First-principles data

Crystal; Symmetry; Case; Method; Remark; Result
Na₂PS₃; C2/m; neutral native P interstitial (Pᵢ), 36-atom cell; PBE0; -; "calculated energy of the lowest unoccupied state relative to the highest occupied state 2.138 eV; total spin magnetic moment of the cell 1 μB; maximum atom-resolved spin moment 0.495 μB"
TiVSi₄; P2/c; neutral Ti vacancy (Vac(Ti)), 24-atom cell, from the pure elements; WC; doubtful: it includes the strain energy of another functional's geometry; energy of formation 3.29 eV